manganese scandium aluminum sulfide MnScAlS$_{4}$ in Imma, at T = 600 K by DFT (r2SCAN) => frequency below which heat is carried in 100 nm grains (50%) 61 cm-1, frequency below which heat is carried in 100 nm grains (90%) 227 cm-1
BaCu2O2 in I41/amd by DFT (r2SCAN) => mean phonon frequency (Ba) 92 cm-1, mean phonon frequency (Cu) 160 cm-1, mean phonon frequency (O) 397 cm-1
Zn3In2Se6 in R3 by r²SCAN+rVV10 and r²SCAN => strongest infrared line 208 cm-1, strongest infrared line's intensity 382 km/mol, total infrared intensity 1848 km/mol, highest polar longitudinal frequency 251 cm-1
barium hydride iodide in P4/nmm by r²SCAN+rVV10 => formation energy -1.47 eV per atom